At the transition-state theory on rev-vdW-DF2//r2SCAN+rVV10 (no better than guessing on published processes) level, the initial uptake of HfCl4 after the inhibitor bis(dimethylamino)dimethylsilane (100 Pa; a layer with a one-molecule gap in each cell wherever it stays) on bare tungsten(110) versus amorphous SiO2, OH coverage 4.1 nm⁻² (precursor partial pressure 10 Pa) (remark: this method missed its lab check on sticking probabilities; first steps on ideal surfaces, not a film's selectivity; one patch of a glass that a learned potential made; the slab has a lower form; this approach missed its lab check on selectivity; uptake on SiO2 may be too high; uptake on W(110) may be too high) shows a lg of the substrate-to-substrate uptake rate ratio, W(110) divided by SiO2, T = 150 °C of 2.3 and a lg of the substrate-to-substrate uptake rate ratio, W(110) divided by SiO2, T = 250 °C of 2.8.